PtPdSi2 in Pmn2_1, (001)-plane biaxial strain: -0.8% / DFT-LDA / electronic DOS in a window of about ±0.2 eV centered on the Fermi energy 0.231 states/eV per atom / strain energy E_s 1.600 meV atom⁻¹ / half-trace of the in-plane stress tensor (compression negative) -2.232 GPa
InGaNAs in R3m / r2SCAN meta-GGA / electronic DOS in a window of about ±0.2 eV centered on the Fermi energy 0.233 states/eV per atom
MoPI in P-6m2, at a pressure of 1.5 GPa / PBE+D3(BJ) / electronic DOS in a window of about ±0.2 eV centered on the Fermi energy 0.661 states/eV per atom
NiPd in R-3m / r2SCAN meta-GGA / electronic DOS in a window of about ±0.2 eV centered on the Fermi energy 0.511 states/eV per atom / Fermi-surface average of v_F 5.300 10⁵ m/s / degree of spin polarisation around E_F -43.56 % / highest spin magnetic moment among all atomic sites 1.041 μB